Simulation summary

Sc8CN3 (R-3m) by r2SCAN+rVV10 → bulk elastic modulus 104 GPa
rhombohedral Sr3V2O8 (R-3m) by r²SCAN → bulk elastic modulus 91 GPa
orthorhombic CaRhIn4 (Pmma) by r²SCAN → bulk elastic modulus 68 GPa
tetragonal CuAl5 (P4/mmm) by LDA → bulk elastic modulus 98 GPa